DFT results

crystal & symmetry & case & method & remark & result \\
\hline
polar o-ZrO$_{2}$ co-doped with cation-site V (3.12%) and anion-site N (1.56%) & - & stress-free, one quasi-random Zr31VO63N cell, single domain, axis 1 the long one and 3 along the polarization as counted from fluorite & r²SCAN+rVV10 & not checked against measurements; functionals disagree widely & piezoelectric coefficient e$_{33}$ -1.74 C m⁻² \\
Re_4 cluster supported on a WS$_{2}$ monolayer & - & lowest form found, unreacted with the surface & r²SCAN+rVV10 & this method missed its lab check; rests on an intact structure that is metastable against reacting with the surface & E/atom above the bulk metal 3.86 eV; mean adsorption energy per atom relative to free atoms (positive = exothermic) 4.10 eV; energy required to break up into separate 2- and 2-atom clusters on the surface 5.13 eV \\
the gas-phase ion-pair formation e⁻ + Nb(SiMe3)F4 → NbF4⁻ + SiMe3⁺ + e⁻ & - & - & ωB97M-V//ωB97X-D3(BJ) & not checked against measurements & thermochemical threshold at 0 K 6.43 eV \\
rhenium (Re) & P6$_{3}$/mmc & tungsten on a rhenium site at an I2-type (0001) stacking fault & r²SCAN & not checked against measurements & segregation energy at the site closest to the fault plane (negative = bound) -0.239 eV \\
the reaction Nb(CH3)3Cl2* + H* → Nb(CH3)2Cl2* + CH4* on Si-terminated NbSi2(10-12) precovered with 9.8 H per nm² & - & 1.53 nm² cell & rev-vdW-DF2 & the layer rearranges into a higher form than its reference, and a lower one may exist & d(Nb–C) at the transition state for the bond being cleaved 2.47 Å; length of the forming C-H bond in the transition state 1.69 Å; imaginary frequency of the transition state (magnitude, rigid slab) 680 1/cm; Q$_{ads}$^TS (Bader, net) -1.13 e; ΔZPE‡ (forward) -0.02 eV \\
Ru(0001) with 0.25 ML of O in hcp hollows, (2×2) & - & band of the up-and-down vibration of H bonded to three Ru (2 modes per cell) at the reacting site after the step H2 → H* + H* (H2 dissociates at a bond to H), 1.0 nm² cell & r²SCAN+rVV10 & such values missed their lab check in r2SCAN+rVV10; the product may have lower forms & harmonic vibrational frequency (intensity-weighted average) 1190 1/cm; harmonic vibrational frequency upon H-to-D isotopic substitution 842 1/cm \\
amorphous indium zinc oxide with an atomic In:Zn ratio of 2:1 & - & O atom (bonded to 3 In at 2.05 to 2.09 Å), defect-free, quenched sample 7 & HSE06 on r²SCAN geometries & such values missed their lab check; a learned potential made the glass & C_Q (e²qQ/h) of ¹⁷O 3.24 MHz \\
α-cristobalite SiO$_{2}$(101) surface with 4.9 NH$_{2}$ groups per nm² & - & etch step (*O)3Si(NH2) + HCl(g) → (*O)2SiCl(NH2) + *OH (HCl breaking the Si-O back bond), 1.63 nm² cell & transition-state theory on HSE06-D3(BJ)//r²SCAN+rVV10 with a ωB97M-V cluster correction & r2SCAN+rVV10 missed its lab check on barriers; a higher saddle may lie on the way; the surface is metastable, as it has a lower form & common logarithm of the rate in s⁻¹ per empty site for crossing the barrier from the gas at 1 Torr and 25 °C -19.4; common logarithm of the rate in s⁻¹ per empty site for crossing the barrier from the gas at 1 Torr and 250 °C -10.2; common logarithm of the rate in s⁻¹ per empty site for crossing the barrier from the gas at 1 Torr and 600 °C -5.3 \\